formula & system & theory & kinetic energy distribution (KED) fraction for the H atom in the defect \\
\hline
baddeleyite-type HfO₂ & F_O-Hᵢ associate, charge -2, at a 4-fold site of O, C1 symmetry, local vibrational mode: the 3rd highest of 3 & r2SCAN & 0.96 \\